Ca2SnTe3 [Immm]; DFT-LDA; E_f -1.20 eV atom⁻¹